Calculated properties

clean Si(001)-2×1, band of the Ge-Si stretch of SiH bonded to two Cl and Ge (mixed with the skeletal bend at SiH bonded to two Cl and Ge; one mode per cell) at the reacting site after the step SiH2Cl2(g) → SiHCl2* + H* (at the two atoms of one dimer (bare Ge and bare Ge)), 2.4 nm² cell | rev-vdW-DF2 (remark: not checked against measurements; the product may have lower forms) | absolute IR intensity A per cell (E-field perpendicular to the surface) 0.3 km/mol
pristine β-Si3N4(0001), band of the antisymmetric C-H stretch of CH3 bonded to N (the higher in wavenumber of 2 such; 4 modes per cell) at the reacting site after the step Hf(NEtMe)4 → Hf(NEtMe)3* + NEtMe*, computational cell 1.5 nm² in area | GGA-PBEsol (remark: not checked against measurements; the product may have lower forms) | absolute IR intensity A per cell (E-field perpendicular to the surface) 3.8 km/mol